compound  space group  method  CBM effective mass [m0]
Ba4 Li1 Mo2 N7  P2/c, #13  DFT-r2SCAN  1.30
Cl6 Fr2 K1 Lu1  Fm-3m, #225  r2SCAN+rVV10  0.38